DFT results

According to RPBE, the point defect Bi_Zr (site 1 of 2) in HfZr3O8 [Pmm2, orthorhombic] (substituted fraction x = 1/6) has a net spin moment of the cell of 0.969 μB and a largest spin moment on one atom of 0.142 μB.
According to PBE+D3(BJ), a neutral Ga-on-Se antisite (site 1 of 2) in γ-GaSe [R3m] (under +2% of biaxial strain in the (0001) plane, 28-atom cell) has a net spin moment of the cell of 1 μB and a largest spin moment on one atom of 0.085 μB.